DFT results

Crystal & Theory & Result \\
\hline
a Σ11(113) grain boundary in Cu with O in hole 1, in a 3-fold cell & LDA (CP2K, unrelaxed, basis: double-ζ polarised, mesh ang: 28, transmission mesh ang: 130) & specific resistance γ$_{R}$ 0.3508 fΩ m² \\
B for Si in the film (site 2, with 3 Ti and 4 Si as neighbours) at a contact of amorphous Ti0.50Si0.50 on Si, sample 10 & PET-MAD (a learned potential, unrelaxed) & segregation energy relative to the bulk -0.0316 eV \\